First-principles data

elemental silicon (Si) [Fd-3m], ordered alloy with carbon at a site fraction x = 1/8 on the silicon sublattice, charge-neutral Si7C cell with P-43m symmetry, sheared on the (111) plane in the [11-2] direction, remaining stresses relaxed to zero
functional: DFT (PBEsol)
shear component of the Cauchy stress at an imposed shear strain of 21%: 5.78 GPa
shear component of the Cauchy stress at an imposed shear strain of 24.5%: 5.68 GPa
shear component of the Cauchy stress at an imposed shear strain of 28%: 5.20 GPa

aluminium nitride (AlN) [P63mc], ordered alloy with carbon at a site fraction x = 1/8 on the aluminum sublattice, WZ structure, P3m1 Al7CN8 cell, charge state q = 0, (10-10)[-12-10] shear loading, other σij = 0
functional: r2SCAN meta-GGA
remark: run without spin, though a magnetic state lies lower at the highest stress
shear component of the Cauchy stress at an imposed shear strain of 1.4%: 1.70 GPa
shear component of the Cauchy stress at an imposed shear strain of 3.5%: 4.23 GPa
shear component of the Cauchy stress at an imposed shear strain of 7%: 8.29 GPa
shear component of the Cauchy stress at an imposed shear strain of 10.5%: 12.1 GPa
shear component of the Cauchy stress at an imposed shear strain of 14%: 15.3 GPa
shear component of the Cauchy stress at an imposed shear strain of 17.5%: 17.9 GPa

palladium (Pd) [Fm-3m], under (111)[11-2] shear, all other stress components relaxed
functional: DFT (PBEsol)
shear component of the Cauchy stress at an imposed shear strain of 21%: 2.29 GPa
shear component of the Cauchy stress at an imposed shear strain of 24.5%: 1.86 GPa

molybdenum (Mo) [Im-3m], under (110)[1-11] shear, all other stress components relaxed
functional: DFT (PBEsol)
shear component of the Cauchy stress at an imposed shear strain of 19.1%: 16.6 GPa
shear component of the Cauchy stress at an imposed shear strain of 21%: 16.4 GPa
shear component of the Cauchy stress at an imposed shear strain of 24.5%: 15.0 GPa

SiC [F-43m], in shear on (111) along [1-10], other stresses relaxed
functional: RPBE
shear component of the Cauchy stress at an imposed shear strain of 42%: 27.9 GPa

tantalum(III) nitride (TaN) [P-6m2], WC structure, sheared on the (0001) plane in the [1-100] direction with 4 GPa superimposed hydrostatic pressure, other stresses relaxed, stress and strain measured from the pressurized state
functional: DFT (PBEsol)
shear component of the Cauchy stress at an imposed shear strain of 15.5%: 30.0 GPa
shear component of the Cauchy stress at an imposed shear strain of 17.5%: 29.2 GPa
shear component of the Cauchy stress at an imposed shear strain of 21%: 26.1 GPa

wolfram (W) [Im-3m], under (110)[1-10] shear, all other stress components relaxed
functional: RPBE
shear component of the Cauchy stress at an imposed shear strain of 17.5%: 17.8 GPa
shear component of the Cauchy stress at an imposed shear strain of 19.2%: 17.4 GPa
shear component of the Cauchy stress at an imposed shear strain of 21%: 16.5 GPa

metallic silver (Ag) [Fm-3m], under (001)[100] shear, all other stress components relaxed
functional: DFT (PBEsol)
shear component of the Cauchy stress at an imposed shear strain of 14%: 2.95 GPa

copper (Cu) [Fm-3m], under (001)[110] shear, all other stress components relaxed
functional: RPBE
shear component of the Cauchy stress at an imposed shear strain of 1.4%: 0.99 GPa
shear component of the Cauchy stress at an imposed shear strain of 3.5%: 2.43 GPa
shear component of the Cauchy stress at an imposed shear strain of 7%: 4.57 GPa
shear component of the Cauchy stress at an imposed shear strain of 10.5%: 6.18 GPa
shear component of the Cauchy stress at an imposed shear strain of 14%: 7.25 GPa

magnesium monoxide (MgO) [Fm-3m], under (001)[100] shear, all other stress components relaxed
functional: RPBE
shear component of the Cauchy stress at an imposed shear strain of 21%: 23.2 GPa
shear component of the Cauchy stress at an imposed shear strain of 24.5%: 22.6 GPa

strontium titanium trioxide (SrTiO3) [Pm-3m], cubic perovskite phase, pure shear stress on the (110) plane in the [1-10] direction
functional: r2SCAN meta-GGA
remark: in r2SCAN the structure is unstable, or nearly so, even before it's strained
shear component of the Cauchy stress at an imposed shear strain of 21%: 20.4 GPa
shear component of the Cauchy stress at an imposed shear strain of 24.5%: 21.9 GPa
shear component of the Cauchy stress at an imposed shear strain of 28%: 22.8 GPa
shear component of the Cauchy stress at an imposed shear strain of 31.5%: 23.3 GPa
shear component of the Cauchy stress at an imposed shear strain of 35%: 23.2 GPa
shear component of the Cauchy stress at an imposed shear strain of 38.5%: 22.7 GPa

aluminum(III) oxide (Al2O3) [R-3c], corundum structure, (11-20)[1-100] shear, all other stress components relaxed
functional: DFT (PBEsol)
remark: past the first instability in r2SCAN
shear component of the Cauchy stress at an imposed shear strain of 17.5%: 19.4 GPa
shear component of the Cauchy stress at an imposed shear strain of 19.2%: 19.3 GPa
shear component of the Cauchy stress at an imposed shear strain of 21%: 18.6 GPa

lanthanum sesquioxide (La2O3) [P-3m1], A-type structure, in shear on (11-20) along [0001], other stresses relaxed
functional: r2SCAN meta-GGA
remark: the indices depend on the axes' setting, which may be turned 180° about c from the usual one
shear component of the Cauchy stress at an imposed shear strain of 1.4%: 0.56 GPa
shear component of the Cauchy stress at an imposed shear strain of 3.5%: 1.41 GPa
shear component of the Cauchy stress at an imposed shear strain of 7%: 2.78 GPa
shear component of the Cauchy stress at an imposed shear strain of 10.5%: 4.00 GPa
shear component of the Cauchy stress at an imposed shear strain of 14%: 4.94 GPa
shear component of the Cauchy stress at an imposed shear strain of 17.5%: 5.54 GPa

columbium (Nb) [Im-3m], under (112)[-1-11] shear, all other stress components relaxed
functional: r2SCAN meta-GGA
remark: the structure may change to another form before the highest stress
shear component of the Cauchy stress at an imposed shear strain of 14%: 4.72 GPa
shear component of the Cauchy stress at an imposed shear strain of 17.5%: 5.76 GPa
shear component of the Cauchy stress at an imposed shear strain of 21%: 6.12 GPa
shear component of the Cauchy stress at an imposed shear strain of 22.8%: 5.96 GPa
shear component of the Cauchy stress at an imposed shear strain of 24.5%: 5.48 GPa

carbon (C) [Fd-3m], under (001)[110] shear, all other stress components relaxed
functional: RPBE
shear component of the Cauchy stress at an imposed shear strain of 1.4%: 7.63 GPa
shear component of the Cauchy stress at an imposed shear strain of 3.5%: 19.0 GPa
shear component of the Cauchy stress at an imposed shear strain of 7%: 37.3 GPa
shear component of the Cauchy stress at an imposed shear strain of 10.5%: 54.4 GPa
shear component of the Cauchy stress at an imposed shear strain of 14%: 69.4 GPa
shear component of the Cauchy stress at an imposed shear strain of 17.5%: 81.2 GPa

gallium mononitride (GaN) [P63mc], hexagonal wurtzite, shear plane (0001), shear direction [2-1-10], cell otherwise free to deform
functional: RPBE
shear component of the Cauchy stress at an imposed shear strain of 21%: 15.1 GPa
shear component of the Cauchy stress at an imposed shear strain of 24.5%: 16.4 GPa
shear component of the Cauchy stress at an imposed shear strain of 28%: 17.2 GPa
shear component of the Cauchy stress at an imposed shear strain of 31.5%: 17.4 GPa
shear component of the Cauchy stress at an imposed shear strain of 35%: 17.0 GPa